{"formula": "CsTeF6", "sg": "R-3m", "xc": "r²SCAN shifted to the HSE06 gap", "calculated excess of the optical onset over the energy gap [eV]": 0.20, "direct-transition absorption onset at α = 10 × 10⁴ cm⁻¹ [eV]": 1.81, "α_dir(589 nm) [per μm]": 0.00, "limiting efficiency of a 0.5-micrometre-thick solar cell based on the direct absorption spectrum [%]": 3.0}
{"formula": "Mn3FeN4", "sg": "I-42m", "xc": "r²SCAN with spin–orbit coupling", "magneto-crystalline anisotropy energy density K_MCA [MJ/m³]": -0.55, "magnetocrystalline energy [meV per magnetic atom]": -0.075}
{"formula": "KTl2NpBr8", "sg": "C2/m", "xc": "r²SCAN+rVV10", "calculated Eg (with SOC) [eV]": 0.06}
{"formula": "Ca2Pt2Sb", "sg": "C2/c, no. 15", "xc": "r2SCAN", "electric field gradient Vzz at Pt [×10²¹ V/m²]": 35.6, "ηQ(Pt)": 0.58}
{"formula": "amorphous Sc0.9Mg0.1O1.45–GaN interface", "xc": "r2SCAN", "remark": "a learned potential made the glass", "density of the dielectric [g/cm^3]": 3.654, "ε∞ of the gate dielectric": 4.114}
{"formula": "apatite pentacalcium fluoride triphosphate", "case": "evaluated at temperature T = 300 K", "xc": "r2SCAN", "90% thermal conductivity accumulation frequency at 100 nm grain size [cm⁻¹]": 253}
{"formula": "CsOsC3O3Cl3", "sg": "P2_1/c, no. 14", "case": "189Os Mössbauer spectrum", "xc": "r2SCAN", "eQV_zz(Os) [mm/s]": 4.75, "electric field gradient Vzz at Os [×10²¹ V/m²]": 6.67, "ηQ(Os)": 0.24}
{"formula": "Ca2PtIn", "sg": "P4/mmm, no. 123", "xc": "r2SCAN", "electric field gradient Vzz at Pt [×10²¹ V/m²]": -6.04, "ηQ(Pt)": 0.00}
{"formula": "SnNb3S6", "sg": "P6_3/mcm, no. 193", "xc": "HSE06 with spin–orbit coupling", "thermoelectric power of the undoped crystal at 300 K with density-of-states scattering [μV K⁻¹]": 0, "thermoelectric power of the undoped crystal at 900 K with density-of-states scattering [μV K⁻¹]": -2}
{"formula": "FeNiPt", "sg": "Amm2, no. 38", "xc": "r²SCAN with spin–orbit coupling", "magneto-crystalline anisotropy energy density K_MCA [MJ/m³]": 0.38, "magnetocrystalline energy [meV per magnetic atom]": 0.046, "anisotropy field [T]": 0.74}
{"formula": "MnCoSi2", "sg": "P4/mmm, no. 123", "xc": "r²SCAN with spin–orbit coupling", "orbital moment μL of Co for spins parallel to the a axis [μ_B]": 0.012}
{"formula": "CuAlTeS", "sg": "Cc, no. 9", "xc": "r2SCAN", "remark": "signs depend on the cell's orientation", "ionic part of the EO coefficient r23 [pm/V]": -0.20, "ionic part of the EO coefficient r13 [pm/V]": 0.29}
{"formula": "Ba2CrTaO6", "sg": "Fm-3m", "xc": "r²SCAN with spin–orbit coupling", "magneto-crystalline anisotropy energy density K_MCA [MJ/m³]": -0.029, "magnetocrystalline energy [meV per magnetic atom]": -0.024}
{"formula": "MnPt5Sb", "sg": "P4/mmm, no. 123", "xc": "r²SCAN with spin–orbit coupling", "magneto-crystalline anisotropy energy density K_MCA [MJ/m³]": -0.33, "magnetocrystalline energy [meV per magnetic atom]": -0.24}
{"formula": "Ag2BiInS4", "sg": "Pmn2_1, no. 31", "xc": "r²SCAN+rVV10", "single-axis rms displacement u_rms (Ag, 0 K) [Å]": 0.058, "single-axis rms displacement u_rms (Bi, 0 K) [Å]": 0.042, "single-axis rms displacement u_rms (In, 0 K) [Å]": 0.045, "single-axis rms displacement u_rms (S, 0 K) [Å]": 0.058}
{"formula": "CaCuRhO4", "sg": "C2/c, no. 15", "xc": "r²SCAN+U", "total DOS at the Fermi energy [per eV per atom]": 0.05, "band value of the electronic specific heat coefficient [mJ/(mol K²)]": 0.91}
{"formula": "Zr2MnPd", "sg": "P4/mmm, no. 123", "xc": "r2SCAN", "mean spins by Hirshfeld partitioning (Mn) [μB]": 3.29}
{"formula": "Sr4Zn6F19", "sg": "I23, no. 197", "case": "evaluated at temperature T = 300 K", "xc": "r2SCAN", "remark": "metallic, and in good metals electrons carry most of the heat; the lattice part leaves out scattering by electrons, so may be too high", "lattice thermal conductivity at a grain size of 100 nm [W/mK]": 1.3, "isochoric volumetric heat capacity [MJ/(m³ K)]": 2.87, "anharmonic linewidth/frequency (heat-capacity-weighted, %)": 7.5, "100 × F_cubic/F_harmonic at classical thermal displacements": 29}
{"formula": "a-Sn0.06Sb0.59Se0.35", "xc": "r²SCAN with HSE06's shift", "remark": "a learned potential made the glass; this method failed a lab check: Tauc gap, between like materials", "calculated Tauc band gap [eV]": 0.382}
{"formula": "TaN (10-10) (P-62m)/SnSe2 (0001) (P-3m1)", "xc": "r²SCAN+rVV10", "shortest nearest-neighbour distance across the interface [Å]": 2.43, "interfacial dipole energy [eV]": -0.84}
{"formula": "(NH4)2Fe(C2O4)Cl3·2H2O", "sg": "P21/m", "xc": "r²SCAN with spin–orbit coupling", "magneto-crystalline anisotropy energy density K_MCA [MJ/m³]": 0.019, "magnetocrystalline energy [meV per magnetic atom]": 0.035}
{"formula": "CdMnCl4", "sg": "R-3m, no. 166", "xc": "r²SCAN with spin–orbit coupling", "orbital contribution to the Mn magnetic moment with spins oriented along the c axis [μ_B]": 0.005, "orbital moment μL of Mn for spins parallel to the a axis [μ_B]": 0.004}
{"formula": "V4Mo3Fe", "sg": "P4/mmm, no. 123", "xc": "r²SCAN with spin–orbit coupling", "magneto-crystalline anisotropy energy density K_MCA [MJ/m³]": -0.17, "magnetocrystalline energy [meV per magnetic atom]": -0.040}
{"formula": "dimanganese nitride", "sg": "Cmcm, no. 63", "xc": "r2SCAN", "maximum spin moment within an atomic sphere [μ_B]": 3.22, "experiment": "Mn2N (orthorhombic, Pbcn): ordered moment 1.6 μB (for Mn, 120 K)"}